First-principles data

crystal; symmetry; case; method; remark; enthalpy of formation [eV atom⁻¹]; expt.
monoclinic PtPdTe₂Se₂; P2/m; (1+1) SL; AM05; -; -0.27; -
InAl2N3; Imm2; -; DFT-PBEsol; -; -0.98; -
monoclinic Sb₃AlAs₂P₂; Pm; (2+2) SL; MACE-MPA-0 (machine-learned potential); -; 0.00; -
tetragonal ordered Pt₃Sb₀.₅As₀.₅; I4mm; (1+1) SL; vdW-DF-C09; doubtful: it includes the strain energy of another functional's geometry; -0.04; -
HfTaNb2C4; P-6m2; 2 + 2 superlattice; MACE-MPA-0 (machine-learned potential); -; -0.50; -
orthorhombic chromium iron telluride CrFeTe₂; Pmma; (1+1) SL; DFT-r2SCAN; "not the ground state; doubtful: it includes the strain energy of another functional's geometry"; 0.00; -
hexagonal titanium molybdenum selenide TiMoSe₄; P6̄m2; -; r²SCAN+D3(BJ); -; -0.94; -
orthorhombic cesium silver oxide CsAgO; Cmcm; -; AM05; doubtful: it includes the strain energy of another functional's geometry; -0.72; -
monoclinic Rb₂Li₂SeS; P2₁/m; (2+2) SL; DFT-r2SCAN; -; -1.40; -
rhombohedral CoNiSi₂Ge₂; R3̄m; (2+2) SL; DFT (LDA); doubtful: it includes the strain energy of another functional's geometry; -0.40; -
MnP-type PdSi; Pnma; -; PET-OMat-S (machine-learned potential); -; -0.53; formation enthalpy = -57.8 kJ/mol, or -0.3 eV/atom
Re6GaIr; P4/nmm; 2 + 2 superlattice; DFT-PBEsol; -; 0.08; -
VTeSe; -; isolated sheet; PBE+D3(BJ); -; -0.37; -
trigonal WVSeSTe₂; P3m1; (2+2) SL; DFT (LDA); -; -0.50; -
trigonal ZnCdHg₂S₂Te₂; P3m1; (2+2) SL; PET-OMat-S (machine-learned potential); -; -0.31; -
rhombohedral Pb₃CdSe₂S₂; R3m; (2+2) SL; DFT-PBEsol; -; -0.52; -